crystal  case  method  remark  nuclear quadrupole coupling constant C_Q of ⁷¹Ga [MHz]
amorphous Ga-Zn mixed oxide with a molar Ga-to-Zn ratio of 5:1  Ga atom (bonded to 4 O; 3.81 Å from the defect) at interstitial H (charge -1; as H on metal; nearest metals Ga at 1.5 Å, Zn at 2.1 Å, Ga at 2.5 Å, Ga at 2.8 Å and Ga at 2.9 Å)  HSE06 on r2SCAN geometries  such values missed their lab check; a learned potential made the glass; usually not the lowest form at this charge; the sign means little, as η is near 1  21.1